According to r2SCAN on r2SCAN+rVV10 geometries, 2H-MoS2 (P63/mmc) with a substitutional F_S density of 7.7×10²⁰ cm⁻³ (2.08% of the S sublattice) (bulk layered host, neutral dopants in periodic supercell geometry, lattice held at undoped r2SCAN+rVV10 values, site sym. m, w/o SOC) (remark: not checked against measurements; another form is close in energy, and other methods may prefer it) has an energy of the K conduction valley above the CBM, undoped host of 0.065 eV and a variation with doping of E_c,K − E_CBM of -0.002 eV.